- ordered Sn₀.₂₅Ge₀.₇₅O₂ (#65): PBEsol orientationally averaged effective hole mass (harmonic average) 1.343 m_e
- Cs3MnBr5 (I4/mcm): SevenNet-0 (machine-learned potential) E_form -1.62 eV/atom